DFT results

compound  functional  log10 of the backward rate constant in s⁻¹ (300 °C, per site at unit coverages)  log10 of the reaction probability per collision from the gas (300 °C)
the reaction SiCl3CH3* → SiCl2CH3* + Cl* on Si-terminated C54-TiSi2(111)  harmonic transition-state theory on RPBE//rev-vdW-DF2  3.8  -15.2